Simulation summary

Zr2B3 (Cmcm) (+1% uniaxial strain along [001]) was studied in r2SCAN+SOC, where its mean density of states in a window of roughly ±0.2 eV centred on E_F equals 0.355 states/eV per atom. PtPd3Ni4 (I4/mmm) (ε_biax = +1.5% in the (001) plane) was studied in TM, where its mean density of states in a window of roughly ±0.2 eV centred on E_F equals 1.296 states/eV per atom, its spin polarisation in the vicinity of the Fermi level equals -72.25 % and its highest spin magnetic moment among all atomic sites equals 0.803 μ_B. ordered Sc2P0.5As0.5Bi (P2/m) was studied in DFT-PBEsol, where its mean density of states in a window of roughly ±0.2 eV centred on E_F equals 0.369 states/eV per atom. ordered Sr0.25Ca0.75Cu (P3m1) was studied in hybrid DFT (HSE06), where its mean density of states in a window of roughly ±0.2 eV centred on E_F equals 0.436 states/eV per atom. Within DFT (r2SCAN), Sc3RuCoGa4 (P-6) ((0001) plane strained biaxially by -2.4%, remaining dimensions unchanged) is found to have a mean density of states in a window of roughly ±0.2 eV centred on E_F of 0.528 states/eV per atom, an energy relative to the unstrained structure of 18.59 meV atom⁻¹ and an avg. in-plane stress (+ = tension) of -7.717 GPa. K3RbPbP2 (R3m) was studied in AM05, where its mean density of states in a window of roughly ±0.2 eV centred on E_F equals 1.044 states/eV per atom. CaYAg2Ga4 (Amm2) (uniaxial strain ∥ [100]: -4.5%) was studied in LAK, where its mean density of states in a window of roughly ±0.2 eV centred on E_F equals 0.270 states/eV per atom. Within vdW-DF-cx, BAl3Sb2As2 (Cmm2) is found to have a mean density of states in a window of roughly ±0.2 eV centred on E_F of 0.018 states/eV per atom. cubic Laves phase TiCr2 was studied in HSEsol, where its mean density of states in a window of roughly ±0.2 eV centred on E_F equals 0.342 states/eV per atom. W2B (ditungsten boride) (I4/mcm) (pressure: 9 GPa) was studied in HISS+SOC, where its mean density of states in a window of roughly ±0.2 eV centred on E_F equals 0.374 states/eV per atom. ZrMnTe4 (P-3m1) was studied in r2SCAN+rVV10, where its mean density of states in a window of roughly ±0.2 eV centred on E_F equals 0.403 states/eV per atom, its spin polarisation in the vicinity of the Fermi level equals 55.61 % and its highest spin magnetic moment among all atomic sites equals 3.629 μ_B. Within DFT (r2SCAN), Ti8Ru (I4/mmm) (pressure: 12 GPa) is found to have a mean density of states in a window of roughly ±0.2 eV centred on E_F of 1.519 states/eV per atom. ScSnN (P-6m2) (pressure: 10 GPa) was studied in TPSS, where its mean density of states in a window of roughly ±0.2 eV centred on E_F equals 0.219 states/eV per atom. Nb2NiBi (P21/m) was studied in SG4, where its mean density of states in a window of roughly ±0.2 eV centred on E_F equals 0.818 states/eV per atom. Mg2Co2Ga3 (C2/m) (+1% biaxial strain in the (001) plane) was studied in DFT-PBEsol, where its mean density of states in a window of roughly ±0.2 eV centred on E_F equals 0.590 states/eV per atom, its energy relative to the unstrained structure equals 1.049 meV atom⁻¹ and its avg. in-plane stress (+ = tension) equals 1.153 GPa. Mo3Ru3AgAl (Pmm2) (+4.5% [010]/[001] shear strain) was studied in AM05, where its mean density of states in a window of roughly ±0.2 eV centred on E_F equals 0.952 states/eV per atom. MnFe4Pd2Ni (P4/mmm) was studied in DFT (LDA), where its mean density of states in a window of roughly ±0.2 eV centred on E_F equals 0.881 states/eV per atom, its spin polarisation in the vicinity of the Fermi level equals -37.75 % and its highest spin magnetic moment among all atomic sites equals 3.053 μ_B. KPbTa2O6 (Fm-3m) (-2% uniaxial strain along [110]) was studied in WC, where its mean density of states in a window of roughly ±0.2 eV centred on E_F equals 0.238 states/eV per atom. CaCd2O3 (Cmmm) was studied in rev-vdW-DF2, where its mean density of states in a window of roughly ±0.2 eV centred on E_F equals 0.127 states/eV per atom. Within DFT-PBEsol, WAu8 (I4/mmm) is found to have a mean density of states in a window of roughly ±0.2 eV centred on E_F of 0.553 states/eV per atom. Within DFT (r2SCAN), Mg3Pd4Al (I4/mmm) is found to have a mean density of states in a window of roughly ±0.2 eV centred on E_F of 0.369 states/eV per atom. PdLi6 (R-3m) was studied in DFT-PBEsol, where its mean density of states in a window of roughly ±0.2 eV centred on E_F equals 0.366 states/eV per atom. Cu3Al5 (C2/m) (pressure: 4 GPa) was studied in DFT (r2SCAN), where its mean density of states in a window of roughly ±0.2 eV centred on E_F equals 0.306 states/eV per atom. Pd2Au3CuIn3 (P-62m) (at 5 GPa) was studied in PBEsol+SOC, where its mean density of states in a window of roughly ±0.2 eV centred on E_F equals 0.316 states/eV per atom. MnPtNiGa (F-43m) (pressure: 12 GPa) was studied in DFT-PBEsol, where its mean density of states in a window of roughly ±0.2 eV centred on E_F equals 0.604 states/eV per atom, its mean carrier speed at the Fermi energy equals 4.621 10⁵ m/s, its spin polarisation in the vicinity of the Fermi level equals -28.86 % and its highest spin magnetic moment among all atomic sites equals 3.406 μ_B. UReB3 (P63/mmc) (ε_biax = +1.2% in the (0001) plane) was studied in DFT-PBEsol, where its mean density of states in a window of roughly ±0.2 eV centred on E_F equals 0.742 states/eV per atom, its energy relative to the unstrained structure equals 6.659 meV atom⁻¹ and its avg. in-plane stress (+ = tension) equals 7.595 GPa. Within DFT (r2SCAN), Ag3Cu5 (P2/m) ((001) plane strained biaxially by +3%, remaining dimensions unchanged) (remark: doubtful: the k-mesh, or the interpolation on it, may be too coarse) is found to have a mean density of states in a window of roughly ±0.2 eV centred on E_F of 0.293 states/eV per atom. Cr4Ru (I4/m) (-2% biaxial strain in the (100) plane) was studied in DFT (r2SCAN), where its mean density of states in a window of roughly ±0.2 eV centred on E_F equals 1.052 states/eV per atom, its energy relative to the unstrained structure equals 13.91 meV atom⁻¹ and its avg. in-plane stress (+ = tension) equals -9.825 GPa. Within HSEsol, Au2InBi (P4/mmm) (-2.25% strain along the [100] axis, no transverse cell relaxation) (remark: doubtful: the k-mesh, or the interpolation on it, may be too coarse) is found to have a mean density of states in a window of roughly ±0.2 eV centred on E_F of 0.392 states/eV per atom, a mean carrier speed at the Fermi energy of 10.24 10⁵ m/s, an energy relative to the unstrained structure of 3.028 meV atom⁻¹ and an axial stress under uniaxial loading (tensile positive) of -1.846 GPa. ordered Mg0.2Cd0.4Hg0.4Te (C2/m) was studied in DFT (r2SCAN), where its mean density of states in a window of roughly ±0.2 eV centred on E_F equals 0.414 states/eV per atom. LaIrPtSi2 (P4/nmm) was studied in DFT (r2SCAN), where its mean density of states in a window of roughly ±0.2 eV centred on E_F equals 0.306 states/eV per atom, its Hill-averaged shear modulus G_H equals 87.43 GPa, its aggregate Young's modulus Y (VRH) equals 223.1 GPa, its elastic stiffness constant C11 equals 288.5 GPa, its elastic stiffness constant C12 equals 107.1 GPa and its elastic stiffness constant C13 equals 115.4 GPa. DyAuPb (F-43m) was studied in DFT (LDA), where its mean density of states in a window of roughly ±0.2 eV centred on E_F equals 5.893 states/eV per atom, its mean carrier speed at the Fermi energy equals 0.317 10⁵ m/s, its spin polarisation in the vicinity of the Fermi level equals -96.30 % and its highest spin magnetic moment among all atomic sites equals 4.698 μ_B.